DFT (r2SCAN) predicts that HfZrO4 (HZO) in I41/a (ε_[001] = +1.5%, uniaxial) has a volume of 11.3 Å³ per atom.